Computed values

| crystal | symmetry | case | theory | remark | result |
|---|---|---|---|---|---|
| an intermediate of the gas-phase reaction Mo(N(CH3)2)4 + Si(NH2)4 → Mo(N(CH3)2)3(NH2) + Si(NH2)3(N(CH3)2) | - | singlet, with both the old and the new bonds; second reactant: a molecular model of an amino group; surface modeled: silicon nitride | ωB97X-D3(BJ) | spin-contaminated | Si–N separation for the bond created by the reaction 1.99 Å; Mayer bond order (MBO) of the Si–N bond created during the reaction 0.71 |
| zincblende SiGe | - | selenium-for-silicon substitution, an ordered alloy, charge +1, spin 1/2, about Td symmetry, nucleus: Si with 4 Ge at 2.40 Å, 5.92 Å from the atom with the most spin, mean of 12 alike | HSE | the isotropic part lacks core polarization | weakest principal silicon-29 hyperfine coupling -12.5 MHz; ²⁹Si hyperfine parameter A_2 (principal values ordered by magnitude) -12.7 MHz; ²⁹Si principal hyperfine coupling constant of largest magnitude -14.5 MHz |
| amorphous In-Ga-Zn-O (In:Ga:Zn = 1:2:1) | - | O atom (bonded to 2 Ga and 1 Zn; to 2 Ga and 2 Zn without the defect; 3.15 Å from the defect) at an O vacancy (charge +2; the missing O was bonded to 2 Ga and 1 Zn; nearest metals Ga at 2.5 Å, Zn at 2.7 Å, Ga at 2.7 Å, Ga at 2.9 Å and Ga at 3.1 Å) | r²SCAN | such values missed their lab check; a learned potential made the glass | ¹⁷O QCC (C_Q) 4.62 MHz; quadrupolar asymmetry parameter η_Q 0.50 |
| clean rutile SnO2(110) surface | - | etch step PF3(g) → F (on 1 Sn) + PF2 (on 1 O and 1 Sn) (PF3 breaking its P-F bond), supercell cross-section 1.29 nm² | HSE06-D3(BJ)//r²SCAN+rVV10 | not checked against measurements; sensitive to the slab's thickness | forward barrier from the adsorbed state 0.38 eV; energy of the transition state with respect to the infinitely separated reactants -0.30 eV; backward activation energy E_a,b 1.67 eV; E_a,overall (largest value of later-state energy minus earlier-state energy) 0.38 eV |
| amorphous In-Ga-Zn oxide (In:Ga:Zn = 4:1:1) | - | O atom (bonded to 3 In; 3.33 Å from the defect) at interstitial H (charge -1; as H on metal; nearest metals Zn at 1.6 Å, In at 1.9 Å, Ga at 2.8 Å, In at 2.9 Å and Ga at 3.0 Å) | r²SCAN | not checked against measurements; a learned potential made the glass; usually not the lowest form at this charge; includes a lasting rearrangement of the glass; without the cell's charged background, about 0.2 eV higher per unit of positive charge; with the core hole its sign may differ | initial-state oxygen 1s core-electron binding energy minus its mean value in the film without defects -0.57 eV; ΔE_B(O 1s, initial state) with respect to the same site in the defect-free cell 0.10 eV |
| As DB (neighbors: 2 Ga, 1 Al) near the Al2O3/GaAs(001) interface (As-terminated GaAs) | - | 1.0 Å into the GaAs from interface 2, the lower As-terminated (001) face of GaAs against Al2O3, total charge 0, reaction: As-H → bare As + H on a nearby anion | RPBE + transition-state theory with a kT/h prefactor | one path at one site in one model; not checked against measurements | log10 of the ZPE-corrected forward rate constant in s⁻¹ at 125 °C -6.9; log10 of the ZPE-corrected forward rate constant in s⁻¹ at 400 °C 1.5; zero-point-corrected log10 of the reverse reaction rate in s⁻¹ at 125 °C 10.0; zero-point-corrected log10 of the reverse reaction rate in s⁻¹ at 400 °C 11.4 |
| H2O2 adsorbed on the bare (100) facet of Cu | - | adsorbed without dissociation, 0.99/nm² | r²SCAN+rVV10 | at best metastable, as a reacted form is lower in r2SCAN+rVV10 | net atoms-in-molecules (Bader) charge on the adsorbate -0.06 e; ΔΦ_ads -0.52 eV |
| Ti3SiC2 | P63/mmc | H migration by the interstitial mechanism, no tunneling, in the fastest direction, within the (001) plane, under 1 bar of H2, as if the solution stayed dilute and no compound formed | RPBE + harmonic transition-state theory on rescaled r²SCAN geometries and vibrations | not checked against measurements | log10 P (permeability in atoms/m/s, T = 100 °C) 7.6; log10 P (permeability in atoms/m/s, T = 400 °C) 12.7; log10 P (permeability in atoms/m/s, T = 800 °C) 15.1 |
| adlayer of vtms on Al/Cu-terminated θ-CuAl2(101) | - | 1.41 nm² cell, vtms: vinyltrimethylsilane, SiC5H12 | optB88-vdW//rev-vdW-DF2 | not checked against measurements | ΔE_ads per adsorbate (mean, 0.7 nm^-2, negative = exothermic) -0.98 eV; ΔE_ads per adsorbate (mean, 1.4 nm^-2, negative = exothermic) -0.96 eV; ΔE_ads per adsorbate (mean, 2.1 nm^-2, negative = exothermic) -1.01 eV; ΔE_ads per adsorbate (mean, 2.8 nm^-2, negative = exothermic) -1.00 eV |
| amorphous oxide of Ga and Zn in the atomic ratio 5:1 | - | O atom (neighbours Ga at 1.90 Å (which has 6 O), Ga at 1.92 Å (5 O), Zn at 2.09 Å (4 O), Ga at 2.13 Å (6 O)), sample 7, generated by quenching, no defect introduced, smeared by 1 eV, energy axis anchored to the peak position measured for ZnO | LAK with a full core hole on r²SCAN geometries | such values missed their lab check; a learned potential made the glass | photon energy at which the O K-edge absorption cross section first reaches 0.25 Mb 532.66 eV; O K-edge XAS centroid (528–548 eV) 539.12 eV; O K-edge NEXAFS peak position (1st of 2) 534.7 eV; position of the 2nd of 2 oxygen K-edge absorption peaks 540.1 eV |
| monoclinic HfO2 | P21/c | nickel interstitial defect, total magnetic moment 1 μB for q = +1 and 0 μB for q = 0 | HISS | a lower electronic state was found; such values missed their lab check | E_abs for electron photoemission to the conduction band from q = 0 (vertical) 2.96 eV |
| gaseous Cr(PF3)2 | - | name: bis(trifluorophosphine)chromium | G0W0@ωB97X-D3(BJ)//ωB97X-D3(BJ) | not checked against measurements | BE of occupied level 19 (levels counted from the highest, degeneracies grouped) 37.6 eV; BE of occupied level 20 (levels counted from the highest, degeneracies grouped) 39.1 eV |
| ZnO(0001) (wurtzite, hydroxylated, 5.6 bridging OH/nm²) | - | surface Zn atom (bonded to 3 O, and to N of the adsorbate; 1.1 Å below the adsorbate-free surface's top heavy atom) beside the adsorbed product of the step O-H* + In(NMe2)3 → O-In(NMe2)2* + HNMe2, coverage = 0.92/nm2 | PBEsol ΔSCF on r²SCAN+rVV10 geometries | its lab check passed, but had no case like this; the slab has an unscreened polarization field; the slab's own field lowers the top's lines by roughly 0.2 eV against the substrate's; the product may have lower forms; less sure, as electrons probably drifted into a level that the hole pulls down | Zn 2p3/2 binding energy shift relative to the substrate peak 0.15 eV |
| Si diffusion along the coincident-site Cu(111)/Si3N4(0001) heterointerface (β-Si3N4) | - | 9:1 coincidence cell, rotation angle 0°, Si3N4 strained by -0.3% and -0.3% | RPBE | the same calculation in r2SCAN missed its lab check; an idealized interface; may depend on the cell's width | activation energy difference relative to bulk diffusion, along the easiest direction 0.10 eV; activation enthalpy of s·δ·D_gb relative to volume diffusion, lowest-energy direction -0.23 eV |
| gas-phase reaction CrO2Cl2 + CH3CH(CH3)OH → CrO2(CH3CH(CH3)O)Cl + HCl | - | - | ωB97X-D3(BJ) | - | entropy of reaction at 298 K and 1 bar -31.3 J/(mol K); ZPE contribution to the enthalpy of reaction -9.8 kJ/mol |
| Ge(OH)3-OGe(OH)3 + H2O (aq), TS3 of Ge-O cleavage, GeO2 cluster model | - | 2 further explicit waters, in pure water, associative path; at this point: Ge-O breaks and 2 H transfers | B3LYP-D4/C-PCM | - | Ge–O(leaving group) distance 1.942 Å; imaginary frequency magnitude 548 cm^-1 |